## tetragonal lead titanate in P4mm
BLYP results
energy relative to the Pm-3m phase: -78.94 meV per atom

## N-phase sodium niobate
DFT-PBEsol results
energy relative to the Pm-3m phase: -22.51 meV per atom

## cubic lead hafnate in Pm-3m, starting symmetry: Pmmm
DFT-PBE results
energy relative to the Pm-3m phase: 0.00 meV per atom
Poisson's ratio ν_H in the Hill approximation: 0.279
longitudinal wave velocity of the polycrystalline aggregate: 5.312 km s⁻¹
transverse sound velocity v_t of the polycrystalline aggregate: 2.942 km s⁻¹
elastic-constant Debye temperature T_D: 400.3 K

## lanthanum aluminate (LaAlO3) in Imma
DFT-PBEsol results
energy relative to the Pm-3m phase: -5.41 meV per atom